Computed values

## rhombohedral AuBiIn (space group R-3m, rhombohedral)
HSE06 results
remark: doubtful: it includes the strain energy of another functional's geometry
ΔE_f: -0.13 eV/atom